Simulation summary

## ZnO (zinc oxide), temperature: 300
DFT (r2SCAN) results
κL along c at 300 K (r2SCAN-BTE): 53.16 W/(m·K)
lab value: thermal conductivity = 54 W/(m K) (single crystal, along c, 300 K)